[HSE06] t-ZrO2, oxygen-site hydrogen (remark: this charge state isn't settled): nearest-neighbor H-Zr distance (charge state -3) = 1.92 Å, H displacement from the ideal lattice site, charge state -3 = 1.28 Å